DFT results

optB88-vdW run on Nb5Ga in P2/m finished: density of states within about 0.2 eV of the Fermi energy = 0.872 states/eV per atom
r2SCAN run on BaSr3AsSe2I in Pm finished: formation energy from the elements = -2.01 eV/atom
mBEEF run on HfZrZnIn in P4mm finished: formation energy from the elements = -0.30 eV/atom
PET-OMat-S (machine-learned potential) run on Lu2O2Te in P-3m1, +1% biaxial strain in the (10-10) plane finished: strain-induced change in total energy = 2.449 meV per atom, average in-plane stress (tensile positive) = 2.093 GPa
PBEsol run on Ti4GeC2S in P-6m2, in the Hf4GeC2S lattice finished: calculated band gap E_g = 0.00 eV
PET-OMat-S (machine-learned potential) run on La2PtGe in Amm2 finished: bulk modulus B_0 = 68 GPa
HISS run on CaMn2As2 in P-3m1 (remark: not the ground state) finished: net magnetic moment μ = 2.00 μB per atom
AFQMC run on boron monosulfide in Fmm2 finished: energy of cohesion = 5.011 eV/atom